* Ca2MgRh2 (P4/mbm): DFT (r2SCAN) colour CIELAB (L*) 77, colour CIELAB (a*) 2, colour CIELAB (b*) 0.00, colour CIELAB (C*) 2
* orthorhombic Cu2Ga3La2 (No. 63): DFT (r2SCAN) unscreened plasma energy of free electrons 2.71 eV, least unscreened plasma energy over polarisations 2.54 eV, lowest plasmon 12.99 eV, plasmonic quality −ε1/ε2 at 633 nm 0.04, sunlight absorbed by an opaque piece 44 %, daylight through a 10 nm film 25 %